Simulation summary

compound, system, theory, remark, energy relative to AbbA BaC stacking [meV per unit cell], interlayer spacing between the facing atomic planes [Å], electrostatic potential step (vacuum above minus below) [mV]
bilayer of SnSSe (Se-Sn-S from the bottom) on GaSe with its upper layer shifted 5/12 of the cell's long diagonal from AbbA AcB stacking, "A/B/C positions listed from the lowest plane, anions capitalized, commensurate cell from straining to a common lattice, AbbA BaC is at 1/3", r2SCAN+rVV10, not checked against measurements, 8.22, 3.318, -352.1